Simulation summary

When FeCo₃Ni₂ [P3m1] is calculated with r2SCAN, the heat of formation is 0.00 eV per atom.